Mg$_3$Se$_2$S (No. 36) | WC (remark: doubtful: it includes the strain energy of another functional's geometry) | formation energy -1.31 eV atom⁻¹
CoCuAl (F-43m), (110) surface, 9.7 Å film | GGA-PBEsol | E$_{surf}$ 1.44 J/m^2
ordered In$_{0.5}$Ga$_{0.5}$N (No. 156), neutral vacant N site (site 1 of 6), 36-atom cell, chemical potentials of the pure elements | PET-OMat-S (machine-learned potential) | defect formation energy 0.73 eV
Co (Fm-3m), (111) surface, 6.0 Å film | WC | net spin moment 1.66 μB per atom